Simulation summary

Task: estimate the SevenNet-0+D3(BJ) (machine-learned potential) result for InAlGaScO6 (R3) (-1.5% strain applied along the [0001] axis).
Answer: volume 10.6 Å³/atom

Task: estimate the PET-OMAD-S (machine-learned potential) result for Al2CS (R3m) (+1% uniaxial strain along [1-100]).
Answer: lowest optical phonon at the zone centre (negative if imaginary) 140.3 cm⁻¹